monoclinic polymorph of ZrO2 (space group P21/c), clamped to the polar phase's (101) plane at -3% biaxial strain, in its own lowest orientation; r2SCAN+rVV10 (remark: the monoclinic phase is strongly distorted); Born effective charge Z* of Zr (average) 5.37 e; Born effective charge Z* of O (average) -2.69 e
m-ZrO2 (space group P21/c) with uncompensated oxygen vacancies at 1.56% of oxygen sites, clamped to the polar phase's (001) plane at -2% biaxial strain, in its own lowest orientation, Zr32O63 cell; r2SCAN+rVV10; Born effective charge Z* of Zr (average) 5.27 e; Born effective charge Z* of O (average) -2.68 e